Simulation summary

Compound	Symmetry	Theory	Remark	Enthalpy of mixing ΔH_mix from the Pmn21 end members Ag3PSe4 and Ag3AsSe4 [meV per atom]
Ag6AsPSe8	No. 6	PBEsol+D3	doubtful: it includes the strain energy of another functional's geometry	0.913